First-principles data

P4/mmm FePt(101) on Fm-3m K2Pt(111); r2SCAN+rVV10; shortest film–substrate distance 2.51 Å; interface dipole 3.37 eV
Pmmn Ag3Sn(001) on Pbcn MgTe2O5(010); r2SCAN+rVV10; shortest film–substrate distance 2.38 Å; interface dipole -0.16 eV
NiSb(0001) [P63/mmc]/ZrMo2O8(20-1) [C2/c] interface; r2SCAN+rVV10; shortest film–substrate distance 1.80 Å; interface dipole -1.39 eV
ThGe(100) [Fm-3m]/HfO2(100) [Pca21] interface; r2SCAN+rVV10; shortest film–substrate distance 2.20 Å; interface dipole -0.33 eV